Computed values

According to RPBE on rescaled r²SCAN geometries, cleavage through a sheet of B on N sites in the (10-10) plane of TaN in P-6m2 (WC-type structure, 2.95 B per nm² or 1 per 4 primitive cells of the plane, neutral cell, cut between atomic planes 1.70 Å apart, with N outermost on one side and Ta on the other) (remark: not checked against measurements; may be of another magnetic state; the guest affects this cut only indirectly) has a change in rigid work of separation per B atom relative to the pure crystal of -1.38 eV, a maximum traction under rigid separation (estimated at the r2SCAN peak-traction opening) of 45.7 GPa and a relative change in cohesive strength vs. the pure crystal (estimated at the r2SCAN peak-stress separation) of -17.5 %.